Calculations on alpha-PbO2-type GeO2 [Pbcn] with rSCAN (remark: doubtful: it includes the strain energy of another functional's geometry) yield a heat of formation of -1.79 eV atom⁻¹. Experiment gives GeO2 (hexagonal, P3121) a formation enthalpy of -1.904 eV/atom (298 K).